Computed values

[r²SCAN+rVV10] NaCaBiCl6 (space group P-31c): E(VB) − E(VB−1) = 0.00 eV
[r²SCAN+rVV10] hexagonal NH4MgBr3 (space group P63, no. 173): E(VB) − E(VB−1) = 0.00 eV
[DFT-r2SCAN] HfFeRuGe (space group F-43m): E(VB) − E(VB−1) = 0.00 eV
[r²SCAN+rVV10] triclinic C14H14N2O4S (space group P-1, no. 2): E(VB) − E(VB−1) = 0.31 eV
[r²SCAN+rVV10] K3Tl2AgCl6 (space group C2/m): E(VB) − E(VB−1) = 0.08 eV
[DFT-r2SCAN] Ag8Cr3O12I2 (space group P63/m): E(VB) − E(VB−1) = 0.00 eV
[r²SCAN+rVV10] monoclinic RbBiCl4 (space group C2/c, no. 15): E(VB) − E(VB−1) = 0.14 eV
[r²SCAN+rVV10] triclinic C12H11BrN2O2 (space group P-1, no. 2): E(VB) − E(VB−1) = 0.23 eV
[r²SCAN+rVV10] tetragonal Rb2CuCl7 (space group I4/mmm, no. 139): E(VB) − E(VB−1) = 0.00 eV
[r²SCAN+rVV10] monoclinic C22H28F2O9 (space group C2, no. 5): E(VB) − E(VB−1) = 0.00 eV
[r²SCAN+rVV10] monoclinic C4H10N4S2 (space group P21/c, no. 14): E(VB) − E(VB−1) = 0.00 eV
[DFT-r2SCAN] orthorhombic Li4SrCaSi2O8 (space group Pbcm, no. 57): E(VB) − E(VB−1) = 0.00 eV